Relaxed structures from a DFT study of the etch step CH2F2(g) → CH2F (on 1 O) + F (on 1 Ge) (CH2F2 breaking its C-F bond) on bare rutile GeO2(110)

They can include metastable forms, forms that only their symmetry keeps from distorting, and reference structures, such as a clean host or a free molecule. Many lattices were held, and may come from another functional. Learned potentials proposed many of the starting structures, and made any amorphous part.

A slab (1 C, 2 F, 48 Ge, 2 H and 96 O atoms), relaxed in r2SCAN+rVV10 with the first 72 atoms held:
149
Lattice="10.6193 0 0 3.3333 10.0826 0 0 0 27.5" pbc="T T F"
O 6.471 0.84 6
O 8.796 2.521 6
O 11.121 4.201 6
O 2.828 5.881 6
O 5.153 7.562 6
O 7.478 9.242 6
Ge 5.308 0 7.066
Ge 7.633 1.681 7.066
Ge 9.959 3.361 7.066
Ge 12.284 5.041 7.066
Ge 3.99 6.722 7.066
Ge 6.316 8.402 7.066
O 8.778 0.096 7.162
O 4.163 1.584 7.163
O 11.103 1.776 7.162
O 6.489 3.264 7.163
O 2.809 3.457 7.162
O 8.814 4.944 7.163
O 5.135 5.137 7.162
O 11.139 6.625 7.163
O 7.46 6.818 7.162
O 2.846 8.305 7.163
O 9.786 8.498 7.162
O 5.171 9.986 7.163
Ge 10.618 0 7.459
Ge 2.324 1.68 7.459
Ge 4.649 3.361 7.459
Ge 6.975 5.041 7.459
Ge 9.3 6.722 7.459
Ge 11.626 8.402 7.459
O 6.47 0.84 8.44
O 8.796 2.52 8.44
O 11.121 4.2 8.44
O 2.827 5.881 8.44
O 5.153 7.561 8.44
O 7.478 9.242 8.44
O 10.617 0 9.256
O 2.323 1.68 9.256
O 4.649 3.361 9.256
O 6.974 5.041 9.256
O 9.299 6.722 9.256
O 11.625 8.402 9.256
Ge 6.47 0.84 10.282
Ge 8.795 2.52 10.282
Ge 11.121 4.2 10.282
Ge 2.827 5.881 10.282
Ge 5.152 7.561 10.282
Ge 7.478 9.242 10.282
O 8.347 0.692 10.391
O 4.593 0.988 10.39
O 10.672 2.372 10.391
O 6.918 2.668 10.39
O 2.378 4.053 10.391
O 9.244 4.349 10.39
O 4.704 5.733 10.391
O 11.569 6.029 10.39
O 7.029 7.413 10.391
O 3.275 7.71 10.39
O 9.355 9.094 10.391
O 5.601 9.39 10.39
Ge 1.161 0.84 10.512
Ge 3.486 2.52 10.512
Ge 5.811 4.201 10.512
Ge 8.137 5.881 10.512
Ge 10.462 7.562 10.512
Ge 12.788 9.242 10.512
O 10.617 -0.001 11.677
O 2.323 1.68 11.677
O 4.649 3.36 11.677
O 6.974 5.041 11.677
O 9.3 6.721 11.677
O 11.625 8.402 11.677
O 2.827 5.881 12.248
O 7.478 9.242 12.248
O 6.476 0.844 12.251
O 8.795 2.52 12.26
O 11.115 4.196 12.251
O 5.153 7.562 12.251
Ge 5.31 0.001 13.407
Ge 7.64 1.685 13.435
Ge 9.952 3.356 13.435
Ge 12.282 5.038 13.407
Ge 3.99 6.72 13.416
Ge 6.317 8.401 13.416
O 8.742 0.145 13.54
O 4.2 1.531 13.538
O 11.068 1.825 13.54
O 6.524 3.214 13.544
O 2.772 3.507 13.535
O 8.85 4.894 13.544
O 5.096 5.189 13.537
O 11.177 6.573 13.538
O 7.423 6.87 13.537
O 2.884 8.252 13.538
O 9.749 8.549 13.535
O 5.209 9.932 13.538
Ge 10.618 -0.001 13.64
Ge 2.325 1.679 13.642
Ge 4.648 3.36 13.647
Ge 6.974 5.041 13.649
Ge 9.3 6.722 13.647
Ge 11.625 8.4 13.642
O 6.465 0.832 14.668
O 8.798 2.517 14.705
O 11.131 4.204 14.667
O 2.828 5.879 14.673
O 5.154 7.559 14.676
O 7.48 9.241 14.673
O 2.329 1.677 15.489
O 4.639 3.366 15.494
O 6.965 5.053 15.492
O 9.298 6.733 15.493
O 11.626 8.395 15.489
O 3.336 10.076 15.485
Ge 6.465 0.84 16.46
Ge 8.795 2.522 16.547
Ge 11.123 4.206 16.46
Ge 2.829 5.882 16.468
Ge 5.155 7.559 16.471
Ge 7.477 9.241 16.469
O 10.653 2.429 16.75
O 6.939 2.612 16.738
O 9.292 4.313 16.736
O 8.3 0.729 16.751
Ge 1.164 0.844 16.839
O 4.625 0.935 16.773
O 2.341 4.107 16.776
O 4.665 5.786 16.782
O 11.61 5.982 16.772
O 6.992 7.467 16.782
O 3.314 7.661 16.771
O 9.316 9.147 16.776
Ge 12.783 9.24 16.84
O 5.635 9.339 16.77
Ge 3.486 2.523 16.869
Ge 5.814 4.195 16.865
Ge 8.142 5.877 16.865
Ge 10.461 7.563 16.869
O 10.608 0.012 17.921
O 2.314 1.679 17.938
O 4.648 3.36 17.943
O 6.982 5.031 17.935
O 9.301 6.722 17.943
O 11.629 8.41 17.938
F 8.76 2.58 18.773
H 8.944 0.77 19.682
H 10.434 1.841 19.661
C 9.356 1.772 19.797
F 8.97 2.331 20.946

A slab (1 C, 2 F, 48 Ge, 2 H and 96 O atoms), relaxed in r2SCAN+rVV10 with the first 72 atoms held:
149
Lattice="10.6193 0 0 3.3333 10.0826 0 0 0 27.5" pbc="T T F"
O 6.471 0.84 6
O 8.796 2.521 6
O 11.121 4.201 6
O 2.828 5.881 6
O 5.153 7.562 6
O 7.478 9.242 6
Ge 5.308 0 7.066
Ge 7.633 1.681 7.066
Ge 9.959 3.361 7.066
Ge 12.284 5.041 7.066
Ge 3.99 6.722 7.066
Ge 6.316 8.402 7.066
O 8.778 0.096 7.162
O 4.163 1.584 7.163
O 11.103 1.776 7.162
O 6.489 3.264 7.163
O 2.809 3.457 7.162
O 8.814 4.944 7.163
O 5.135 5.137 7.162
O 11.139 6.625 7.163
O 7.46 6.818 7.162
O 2.846 8.305 7.163
O 9.786 8.498 7.162
O 5.171 9.986 7.163
Ge 10.618 0 7.459
Ge 2.324 1.68 7.459
Ge 4.649 3.361 7.459
Ge 6.975 5.041 7.459
Ge 9.3 6.722 7.459
Ge 11.626 8.402 7.459
O 6.47 0.84 8.44
O 8.796 2.52 8.44
O 11.121 4.2 8.44
O 2.827 5.881 8.44
O 5.153 7.561 8.44
O 7.478 9.242 8.44
O 10.617 0 9.256
O 2.323 1.68 9.256
O 4.649 3.361 9.256
O 6.974 5.041 9.256
O 9.299 6.722 9.256
O 11.625 8.402 9.256
Ge 6.47 0.84 10.282
Ge 8.795 2.52 10.282
Ge 11.121 4.2 10.282
Ge 2.827 5.881 10.282
Ge 5.152 7.561 10.282
Ge 7.478 9.242 10.282
O 8.347 0.692 10.391
O 4.593 0.988 10.39
O 10.672 2.372 10.391
O 6.918 2.668 10.39
O 2.378 4.053 10.391
O 9.244 4.349 10.39
O 4.704 5.733 10.391
O 11.569 6.029 10.39
O 7.029 7.413 10.391
O 3.275 7.71 10.39
O 9.355 9.094 10.391
O 5.601 9.39 10.39
Ge 1.161 0.84 10.512
Ge 3.486 2.52 10.512
Ge 5.811 4.201 10.512
Ge 8.137 5.881 10.512
Ge 10.462 7.562 10.512
Ge 12.788 9.242 10.512
O 10.617 -0.001 11.677
O 2.323 1.68 11.677
O 4.649 3.36 11.677
O 6.974 5.041 11.677
O 9.3 6.721 11.677
O 11.625 8.402 11.677
O 2.826 5.888 12.246
O 7.472 9.245 12.246
O 6.494 0.848 12.255
O 8.798 2.517 12.274
O 11.106 4.18 12.255
O 5.152 7.563 12.253
Ge 5.316 0.005 13.394
Ge 12.275 5.034 13.393
Ge 3.993 6.717 13.421
Ge 6.319 8.398 13.421
O 4.203 1.534 13.519
Ge 7.653 1.7 13.48
Ge 9.933 3.348 13.481
O 2.776 3.509 13.525
O 5.095 5.19 13.538
O 11.173 6.571 13.519
O 7.423 6.872 13.538
O 2.888 8.257 13.546
O 9.746 8.546 13.525
O 5.203 9.93 13.546
Ge 10.617 0 13.631
O 8.751 0.137 13.562
Ge 2.332 1.682 13.607
O 11.072 1.814 13.562
O 6.519 3.22 13.552
Ge 4.65 3.361 13.648
O 8.846 4.902 13.552
Ge 9.298 6.721 13.648
Ge 11.62 8.394 13.607
Ge 6.975 5.04 13.655
O 6.448 0.825 14.66
O 11.142 4.217 14.66
O 2.825 5.881 14.669
O 5.155 7.558 14.68
O 7.479 9.244 14.669
O 8.794 2.522 14.752
O 11.61 8.351 15.45
O 2.376 1.679 15.45
O 4.637 3.37 15.499
O 6.96 5.061 15.5
O 9.294 6.736 15.499
O 3.344 10.064 15.528
Ge 6.469 0.83 16.451
Ge 11.131 4.199 16.45
Ge 2.83 5.883 16.468
Ge 5.153 7.562 16.48
Ge 7.475 9.24 16.468
O 8.298 0.672 16.653
Ge 1.224 0.908 16.714
O 10.707 2.413 16.652
O 6.915 2.583 16.716
O 9.327 4.326 16.716
O 3.301 7.687 16.747
Ge 12.704 9.203 16.715
O 5.615 9.359 16.748
O 4.624 0.927 16.779
Ge 8.803 2.51 16.757
O 2.352 4.104 16.769
O 4.658 5.799 16.8
O 11.618 5.981 16.779
O 6.982 7.478 16.8
O 9.315 9.136 16.769
Ge 3.515 2.536 16.879
Ge 5.833 4.174 16.869
Ge 8.155 5.852 16.869
Ge 10.438 7.539 16.879
O 10.585 0.046 17.902
O 2.321 1.665 17.911
O 6.995 5.012 17.936
O 11.64 8.4 17.911
O 4.654 3.372 17.959
O 9.288 6.72 17.959
F 8.871 2.418 18.501
C 3.495 9.864 19.263
F 4.294 8.739 19.386
H 0.689 0.625 19.708
H 13.147 9.647 19.718

A slab (1 C, 2 F, 48 Ge, 2 H and 96 O atoms), relaxed in r2SCAN+rVV10 with the first 72 atoms held:
149
Lattice="10.6193 0 0 3.3333 10.0826 0 0 0 27.5" pbc="T T F"
O 6.471 0.84 6
O 8.796 2.521 6
O 11.121 4.201 6
O 2.828 5.881 6
O 5.153 7.562 6
O 7.478 9.242 6
Ge 5.308 0 7.066
Ge 7.633 1.681 7.066
Ge 9.959 3.361 7.066
Ge 12.284 5.041 7.066
Ge 3.99 6.722 7.066
Ge 6.316 8.402 7.066
O 8.778 0.096 7.162
O 4.163 1.584 7.163
O 11.103 1.776 7.162
O 6.489 3.264 7.163
O 2.809 3.457 7.162
O 8.814 4.944 7.163
O 5.135 5.137 7.162
O 11.139 6.625 7.163
O 7.46 6.818 7.162
O 2.846 8.305 7.163
O 9.786 8.498 7.162
O 5.171 9.986 7.163
Ge 10.618 0 7.459
Ge 2.324 1.68 7.459
Ge 4.649 3.361 7.459
Ge 6.975 5.041 7.459
Ge 9.3 6.722 7.459
Ge 11.626 8.402 7.459
O 6.47 0.84 8.44
O 8.796 2.52 8.44
O 11.121 4.2 8.44
O 2.827 5.881 8.44
O 5.153 7.561 8.44
O 7.478 9.242 8.44
O 10.617 0 9.256
O 2.323 1.68 9.256
O 4.649 3.361 9.256
O 6.974 5.041 9.256
O 9.299 6.722 9.256
O 11.625 8.402 9.256
Ge 6.47 0.84 10.282
Ge 8.795 2.52 10.282
Ge 11.121 4.2 10.282
Ge 2.827 5.881 10.282
Ge 5.152 7.561 10.282
Ge 7.478 9.242 10.282
O 8.347 0.692 10.391
O 4.593 0.988 10.39
O 10.672 2.372 10.391
O 6.918 2.668 10.39
O 2.378 4.053 10.391
O 9.244 4.349 10.39
O 4.704 5.733 10.391
O 11.569 6.029 10.39
O 7.029 7.413 10.391
O 3.275 7.71 10.39
O 9.355 9.094 10.391
O 5.601 9.39 10.39
Ge 1.161 0.84 10.512
Ge 3.486 2.52 10.512
Ge 5.811 4.201 10.512
Ge 8.137 5.881 10.512
Ge 10.462 7.562 10.512
Ge 12.788 9.242 10.512
O 10.617 -0.001 11.677
O 2.323 1.68 11.677
O 4.649 3.36 11.677
O 6.974 5.041 11.677
O 9.3 6.721 11.677
O 11.625 8.402 11.677
O 11.119 4.198 12.25
O 2.827 5.881 12.249
O 5.153 7.562 12.249
O 7.482 9.244 12.25
O 6.473 0.842 12.253
O 8.793 2.517 12.252
Ge 5.312 0.002 13.42
Ge 7.632 1.68 13.432
Ge 9.955 3.358 13.419
Ge 12.283 5.039 13.413
Ge 3.991 6.72 13.414
Ge 6.318 8.402 13.412
O 8.742 0.145 13.543
O 4.198 1.533 13.537
O 11.068 1.826 13.538
O 6.524 3.215 13.542
O 2.77 3.508 13.535
O 8.851 4.895 13.537
O 5.097 5.19 13.535
O 11.177 6.572 13.533
O 7.424 6.871 13.535
O 2.884 8.252 13.534
O 9.749 8.547 13.539
O 5.209 9.933 13.533
Ge 2.324 1.679 13.646
Ge 4.648 3.36 13.646
Ge 6.974 5.042 13.646
Ge 9.3 6.72 13.646
Ge 11.625 8.4 13.639
Ge 3.333 10.081 13.639
O 6.463 0.834 14.68
O 8.805 2.526 14.678
O 11.123 4.204 14.673
O 2.827 5.88 14.673
O 5.153 7.562 14.673
O 7.474 9.241 14.672
O 2.324 1.677 15.494
O 4.636 3.37 15.49
O 6.97 5.056 15.491
O 9.303 6.717 15.494
O 11.633 8.384 15.485
O 3.346 10.07 15.486
Ge 6.47 0.841 16.497
Ge 8.795 2.522 16.492
Ge 11.122 4.202 16.468
Ge 2.829 5.878 16.469
Ge 5.155 7.559 16.469
Ge 7.477 9.242 16.467
O 8.318 0.734 16.698
O 6.951 2.626 16.692
O 4.625 0.932 16.77
O 10.642 2.425 16.76
O 2.341 4.104 16.777
O 9.287 4.301 16.773
O 4.667 5.785 16.777
O 11.61 5.981 16.78
O 6.993 7.466 16.775
O 3.313 7.658 16.771
O 9.315 9.138 16.755
Ge 12.791 9.239 16.82
O 5.634 9.337 16.779
Ge 1.159 0.845 16.866
Ge 3.488 2.517 16.866
Ge 5.817 4.194 16.856
Ge 8.14 5.879 16.868
Ge 10.459 7.565 16.864
O 10.593 0.008 17.93
O 2.322 1.68 17.944
O 4.658 3.354 17.936
O 6.978 5.032 17.937
O 9.301 6.725 17.944
O 11.626 8.427 17.929
F 6.706 0.999 18.924
F 8.516 2.309 18.962
H 8.568 0.321 19.317
C 7.942 1.186 19.527
H 7.755 1.409 20.576

A slab (1 C, 2 F, 48 Ge, 2 H and 96 O atoms), relaxed in r2SCAN+rVV10 with the first 72 atoms held:
149
Lattice="10.6193 0 0 3.3333 10.0826 0 0 0 27.5" pbc="T T F"
O 6.471 0.84 6
O 8.796 2.521 6
O 11.121 4.201 6
O 2.828 5.881 6
O 5.153 7.562 6
O 7.478 9.242 6
Ge 5.308 0 7.066
Ge 7.633 1.681 7.066
Ge 9.959 3.361 7.066
Ge 12.284 5.041 7.066
Ge 3.99 6.722 7.066
Ge 6.316 8.402 7.066
O 8.778 0.096 7.162
O 4.163 1.584 7.163
O 11.103 1.776 7.162
O 6.489 3.264 7.163
O 2.809 3.457 7.162
O 8.814 4.944 7.163
O 5.135 5.137 7.162
O 11.139 6.625 7.163
O 7.46 6.818 7.162
O 2.846 8.305 7.163
O 9.786 8.498 7.162
O 5.171 9.986 7.163
Ge 10.618 0 7.459
Ge 2.324 1.68 7.459
Ge 4.649 3.361 7.459
Ge 6.975 5.041 7.459
Ge 9.3 6.722 7.459
Ge 11.626 8.402 7.459
O 6.47 0.84 8.44
O 8.796 2.52 8.44
O 11.121 4.2 8.44
O 2.827 5.881 8.44
O 5.153 7.561 8.44
O 7.478 9.242 8.44
O 10.617 0 9.256
O 2.323 1.68 9.256
O 4.649 3.361 9.256
O 6.974 5.041 9.256
O 9.299 6.722 9.256
O 11.625 8.402 9.256
Ge 6.47 0.84 10.282
Ge 8.795 2.52 10.282
Ge 11.121 4.2 10.282
Ge 2.827 5.881 10.282
Ge 5.152 7.561 10.282
Ge 7.478 9.242 10.282
O 8.347 0.692 10.391
O 4.593 0.988 10.39
O 10.672 2.372 10.391
O 6.918 2.668 10.39
O 2.378 4.053 10.391
O 9.244 4.349 10.39
O 4.704 5.733 10.391
O 11.569 6.029 10.39
O 7.029 7.413 10.391
O 3.275 7.71 10.39
O 9.355 9.094 10.391
O 5.601 9.39 10.39
Ge 1.161 0.84 10.512
Ge 3.486 2.52 10.512
Ge 5.811 4.201 10.512
Ge 8.137 5.881 10.512
Ge 10.462 7.562 10.512
Ge 12.788 9.242 10.512
O 10.617 -0.001 11.677
O 2.323 1.68 11.677
O 4.649 3.36 11.677
O 6.974 5.041 11.677
O 9.3 6.721 11.677
O 11.625 8.402 11.677
O 2.827 5.882 12.246
O 5.152 7.562 12.249
O 7.478 9.242 12.246
O 6.476 0.845 12.25
O 8.796 2.521 12.259
O 11.114 4.196 12.25
Ge 5.31 0.002 13.406
Ge 7.639 1.685 13.434
Ge 9.951 3.356 13.434
Ge 12.281 5.039 13.406
Ge 3.99 6.72 13.414
Ge 6.316 8.401 13.414
O 8.742 0.145 13.539
O 4.2 1.532 13.534
O 11.067 1.826 13.539
O 6.524 3.215 13.542
O 2.772 3.508 13.533
O 8.85 4.895 13.542
O 5.096 5.19 13.534
O 11.177 6.574 13.535
O 7.423 6.871 13.534
O 2.883 8.253 13.535
O 9.749 8.55 13.533
O 5.209 9.933 13.535
Ge 10.617 0 13.639
Ge 2.324 1.68 13.641
Ge 4.648 3.361 13.646
Ge 6.974 5.041 13.648
Ge 9.3 6.722 13.646
Ge 11.625 8.401 13.641
O 6.465 0.834 14.667
O 8.797 2.518 14.705
O 11.129 4.206 14.667
O 2.828 5.881 14.67
O 5.154 7.561 14.673
O 7.479 9.242 14.671
O 2.33 1.677 15.488
O 4.64 3.366 15.491
O 6.967 5.052 15.491
O 9.299 6.732 15.492
O 11.626 8.396 15.489
O 3.335 10.076 15.485
Ge 6.465 0.842 16.459
Ge 8.796 2.522 16.546
Ge 11.122 4.206 16.46
Ge 2.83 5.883 16.466
Ge 5.156 7.56 16.469
Ge 7.477 9.242 16.467
O 10.654 2.429 16.742
O 6.939 2.613 16.739
O 9.291 4.312 16.74
O 8.299 0.73 16.752
Ge 1.163 0.847 16.84
O 4.626 0.936 16.769
O 2.341 4.107 16.77
O 4.666 5.787 16.776
O 11.61 5.984 16.769
O 6.993 7.467 16.776
O 3.314 7.662 16.767
O 9.316 9.148 16.772
Ge 12.785 9.241 16.837
O 5.636 9.34 16.768
Ge 3.485 2.523 16.867
Ge 5.814 4.196 16.863
Ge 8.143 5.878 16.865
Ge 10.462 7.565 16.868
O 10.608 0.014 17.921
O 2.315 1.68 17.937
O 4.647 3.362 17.94
O 6.981 5.033 17.935
O 9.301 6.724 17.942
O 11.629 8.413 17.937
F 8.79 2.583 18.781
H 8.764 0.707 19.573
C 9.219 1.671 19.8
H 10.307 1.678 19.782
F 8.744 2.178 20.941
